## Ge dangling bond (backed by two Si and one Ge) with P in place of the Ge near the interface of SiO2 on relaxed Si0.5Ge0.5(001), 0.9 Å deep in Si0.5Ge0.5, measured from interface 1
HISS results
remark: one site in one model; not checked against measurements
passivation reaction energy (negative if exothermic) exchanging atoms with black P and Ge (Fermi level at mid-gap of Si0.5Ge0.5): -1.20 eV